compound; space group; system; functional; result
Al₂AsGaP₂; P3m1; (0001) in-plane biaxial strain of +3%; LDA; "harmonic mean of the directional hole effective masses 0.243 m₀; energy relative to the unstrained structure 20.58 meV per atom; mean in-plane stress σ∥ (positive = tensile) 5.084 GPa"
Al3BP4; P-43m; -; PBEsol; "density 2.487 g cm⁻³; mean nearest-neighbour (NN) spacing 2.161 Å; unit cell dimension a 5.241 Å; average distance from B to its 4 nearest neighbors 2.046 Å; average distance from Al to its 4 nearest neighbors 2.354 Å"